orthorhombic LaGe (Cmcm, no. 63) was studied in r2SCAN, where its resistivity rise at 300 K equals 0.35 % per K, its resistivity at 77 K equals 12 μΩ cm, its resistivity of 8nm wire along best of three axes at 300 K equals 68 μΩ cm, its current weighted mean free path at 300 K equals 3.5 nm, its Drude lifetime at 300 K equals 8.5 fs and its electronic thermal conductivity by Wiedemann Franz at 300 K equals 11 W/(m K). SrCaMgBi2 (Cmc21) was studied in r2SCAN and r2SCAN+rVV10 (remark: signs depend on the cell's orientation), where its electrons' part of the Pockels coefficient (r33) equals 1.30 pm/V, its electrons' part of the Pockels coefficient (r23) equals -0.73 pm/V, its electrons' part of the Pockels coefficient (r51) equals 0.90 pm/V, its electrons' part of the Pockels coefficient (r42) equals -0.72 pm/V and its electrons' part of the Pockels coefficient (r13) equals 0.90 pm/V. Within HSE06 + spin-orbit coupling, holes in Sr2InGaS5 (Cmc21) is found to have a Seebeck coefficient at 900 K (doping 1e+18 per cm³) of 784 μV/K, a Seebeck coefficient at 900 K (doping 1e+19 per cm³) of 586 μV/K, a Seebeck coefficient at 900 K (doping 1e+20 per cm³) of 390 μV/K and a Seebeck coefficient at 900 K (doping 1e+21 per cm³) of 204 μV/K. Within r2SCAN, SrCa3Ti4O12 (Pm) is found to have a strongest infrared line of 17 cm-1, a strongest infrared line's intensity of 10091 km/mol, a total infrared intensity of 39531 km/mol and a highest polar longitudinal frequency of 820 cm-1. Within r2SCAN, Ge is found to have a total infrared intensity of 0.00 km/mol. Holes in LaAgO2 (R-3m) was studied in r2SCAN + spin-orbit coupling, where its highest power factor over relaxation time (300 K) equals 30 ×10¹⁰ W/(m K² s), its highest power factor over relaxation time (600 K) equals 55 ×10¹⁰ W/(m K² s) and its highest power factor over relaxation time (900 K) equals 71 ×10¹⁰ W/(m K² s). Within r2SCAN, triclinic ZrCaGeO5 (P-1, no. 2) is found to have a vibrational free energy (50 K) of 68 meV/atom, a vibrational free energy (100 K) of 66 meV/atom, a vibrational free energy (200 K) of 57 meV/atom, a vibrational free energy (298 K) of 41 meV/atom, a vibrational free energy (600 K) of -46 meV/atom and a vibrational free energy (1000 K) of -216 meV/atom. CB electrons in rhombohedral UO2F2 (R-3m, no. 166) was studied in r2SCAN + spin-orbit coupling (remark: The electrons are so heavy that they may hop rather than move in bands, which the calculation assumes), where its Seebeck coefficient at 300 K (doping 1e+18 per cm³) equals -835 μV/K, its Seebeck coefficient at 300 K (doping 1e+19 per cm³) equals -637 μV/K, its Seebeck coefficient at 300 K (doping 1e+20 per cm³) equals -438 μV/K and its Seebeck coefficient at 300 K (doping 1e+21 per cm³) equals -238 μV/K. monoclinic Sc6SiS5 (C2/m, no. 12) was studied in r2SCAN, where its superconducting temperature at other mu star (0.10) equals 0.88 K and its superconducting temperature at other mu star (0.16) equals 0.10 K. Within r2SCAN + spin-orbit coupling, positive charge carriers (holes) in orthorhombic TaLaO4 (Pbca, no. 61) is found to have a Seebeck coefficient at 600 K (doping 1e+18 per cm³) of 759 μV/K, a Seebeck coefficient at 600 K (doping 1e+19 per cm³) of 561 μV/K, a Seebeck coefficient at 600 K (doping 1e+20 per cm³) of 364 μV/K and a Seebeck coefficient at 600 K (doping 1e+21 per cm³) of 177 μV/K. Positive charge carriers (holes) in monoclinic Na5P3O10 (C2/c, no. 15) was studied in HSE06 + spin-orbit coupling (remark: The holes are so heavy that they may hop rather than move in bands, which the calculation assumes), where its Seebeck coefficient at 600 K (doping 1e+18 per cm³) equals 841 μV/K, its Seebeck coefficient at 600 K (doping 1e+19 per cm³) equals 642 μV/K, its Seebeck coefficient at 600 K (doping 1e+20 per cm³) equals 444 μV/K and its Seebeck coefficient at 600 K (doping 1e+21 per cm³) equals 242 μV/K. Within HSE06 + spin-orbit coupling, holes in CaMgP2O7 (P-1) (remark: The holes are so heavy that they may hop rather than move in bands, which the calculation assumes) is found to have a Seebeck coefficient at 600 K (doping 1e+18 per cm³) of 775 μV/K, a Seebeck coefficient at 600 K (doping 1e+19 per cm³) of 576 μV/K, a Seebeck coefficient at 600 K (doping 1e+20 per cm³) of 377 μV/K and a Seebeck coefficient at 600 K (doping 1e+21 per cm³) of 172 μV/K. Within r2SCAN, triclinic FeLi4N2 (P-1, no. 2) (at 300 K) is found to have a lattice thermal conductivity of 3.8 W/(m K), an isotopically pure lattice thermal conductivity of 3.8 W/(m K), a lattice thermal conductivity in 100 nm grains of 3.0 W/(m K), a lattice thermal diffusivity of 1.5 mm²/s, an isochoric heat capacity of 2.59 MJ/(m³ K) and a heat capacity weighted anharmonic linewidth percent of frequency of 4.2. Within r2SCAN+U and HSE06, tetragonal CrAlNiO4 (P4_122, no. 91) is found to have a largest longitudinal e of 0.00 C/m², a largest longitudinal d of 0.0 pC/N, a largest shear d of 0.2 pC/N, a size of hydrostatic d of 0.0 pC/N, a largest longitudinal g of 0.0 mV m/N and a largest thickness coupling k2 of 0.0 %. orthorhombic ZnMgLa2S5 (Cmc2_1, no. 36) (at 600 K) was studied in r2SCAN, where its median free path (heat carriers) equals 17 nm, its median speed (heat carriers) equals 2.7 km/s and its median lifetime (heat carriers) equals 5.3 ps. Within r2SCAN+rVV10, orthorhombic Ba2Se3 (Cmc2_1, no. 36) is found to have a mean on site force constant (Ba) of 65 N/m and a mean on site force constant (Se) of 71 N/m.